Q: What does HSE06 on r2SCAN geometries give for a Ga atom (bonded to 4 O; 3.17 Å from the defect) at an O vacancy holding two H (charge 0; as two H on metals; the missing O was bonded to 1 In, 1 Ga and 2 Zn; nearest metals Ga at 1.9 Å, Zn at 2.2 Å, In at 2.4 Å, Zn at 2.5 Å and Ga at 3.5 Å) in a-InGaZnO₄ model prepared by cooling at 3 K/ps (remark: such values missed their lab check; a learned potential made the glass)?
A: The quadrupole coupling C_Q of ⁷¹Ga is 13.8 MHz.

Q: What does transition-state theory on rev-vdW-DF2//r2SCAN+rVV10 give for the reaction [C2H3O2]* + MoF6 → F* + [C2H3O2]MoF5 at a full inhibitor layer of acetic acid (bound by AcOH + OH* → C2H3O2* + H2O; 3.4 per nm²), less one molecule per cell, on a-SiO₂ with an OH site density of 4.1 sites/nm² (1.45 nm² supercell, gas pressure 10 Pa) (remark: not checked against measurements; from a constrained structure, not a true saddle; one patch of a glass that a learned potential made; the slab has a lower form; with estimated vibrations)?
A: The log10 of the net rate per site in s⁻¹, ignoring competing reactions (250 °C) is -7.1, the log10 of the net rate per site in s⁻¹, ignoring competing reactions (400 °C) is -5.5 and the log10 of the net rate per site in s⁻¹, ignoring competing reactions (550 °C) is -4.5.